Formula & Space group & Functional & Onset of strong absorption (10 per μm) [eV] & Reflectance at 589 nm [%] & Refractive index at 589 nm & Extinction coefficient at 589 nm & Refractive index at 193 nm & Extinction coefficient at 193 nm \\
\hline
SrGeP2O8 & C2/m & vdW-DF2 & 4.488 & 8.223 & 1.804 & 0.000 & 1.840 & 0.207 \\